Calculated properties

| Crystal | System | Method | Remark | Result |
|---|---|---|---|---|
| amorphous HfO2 with 6.7 OH per nm² on which Mo(cht)(CO)3 has adsorbed as Mo(cht)(CO)2* with release of CO | reaction Mo(cht)(CO)2* + H2 → MoH(CO)2(cht·H)*, 1.19 nm² cell | ωB97M-V//r2SCAN+rVV10 | not checked against measurements; one patch of a glass that a learned potential made; the precursor's own reaction is doubtful; the reference surface relaxed to a lower form; the surface rearranged as it relaxed | reaction energy to the adsorbed products relative to the separated reactants (annealed surface) 0.23 eV |
| bare TiN(100) slab | reaction [C4H9S]* + Y(MeCp)3 → MeCp* + [C4H9S]Y(MeCp)2 (Y(MeCp)3 = tris(methylcyclopentadienyl)yttrium) at a full inhibitor layer of butanethiol (bound by BuSH → C4H9S* + ½ H2; 5.6 per nm²), less one molecule per cell,, 1.78 nm² cell, gas at 10 Pa | transition-state theory on r2SCAN+rVV10 | not checked against measurements; from a constrained structure, not a true saddle; its electronic state is in doubt; the reference layer relaxed to a lower form; with estimated vibrations | Arrhenius activation energy of the surface reaction starting from the adsorbed state at 250 °C 4.29 eV; log10 of the prefactor of the reaction from the adsorbed state in s⁻¹ at 250 °C 12.0; log10 of the first-order rate constant for reaction of the adsorbed species, in s⁻¹, at 250 °C -29.4 |
| clean W(110) surface | reaction SiMe2(tBu)(NMe2) → C8H20NSi* + H* (by C-H scission; SiMe2(tBu)(NMe2) = (tert-butyl)(dimethylamino)dimethylsilane), 1.13 nm² cell | RPBE//r2SCAN+rVV10 | not checked against measurements | reaction energy to the adsorbed products relative to the separated reactants (annealed surface) 0.05 eV |
| a-SiO2 (4.1 OH/nm²) | reaction O-H* + HfCl4 → O-HfCl3* + HCl at a full inhibitor layer of phenylphosphonic acid (bound by PhPO3H2 + OH* → PC6H6O3* + H2O; 3.4 per nm²), less one molecule per cell,, 1.45 nm² cell, gas at 10 Pa | transition-state theory on rev-vdW-DF2//r2SCAN+rVV10 | not checked against measurements; one patch of a glass that a learned potential made; the slab has a lower form; with estimated vibrations | log10 of the first-order rate constant for reaction of the adsorbed species, in s⁻¹, at 250 °C -2.6 |
| bare Cu(111) | reaction AlEt3 → C6H14Al* + H* (by C-H scission; AlEt3 = triethylaluminium) at a full inhibitor layer of butanethiol (bound by BuSH → C4H9S* + ½ H2; 6.1 per nm²), 1.48 nm² cell, gas at 10 Pa | transition-state theory on optB88-vdW//r2SCAN+rVV10 | not checked against measurements; a surface atom is drawn up, over an unknown barrier; from a constrained structure, not a true saddle; the final products' energy is unknown; with estimated vibrations | log10 of net reaction events per site per second at 150 °C, disregarding competing reactions -26.7; log10 of net reaction events per site per second at 250 °C, disregarding competing reactions -21.8; log10 of net reaction events per site per second at 350 °C, disregarding competing reactions -18.4 |
| bare Ru(0001) | reaction [C4H11O3Si]H* + Hf(NMe2)4 → [C4H11O3Si]Hf(NMe2)3* + HNMe2 (Hf(NMe2)4 = tetrakis(dimethylamido)hafnium) at a full inhibitor layer of butyltrihydroxysilane (bound by Si(nBu)(OH)3 → SiC4H11O3* + ½ H2; 5.1 per nm²), 1.57 nm² cell | optB88-vdW//r2SCAN+rVV10 | not checked against measurements; a product has no bond to the surface, and might desorb | E(adsorbed products) − E(separated reactants) 0.15 eV |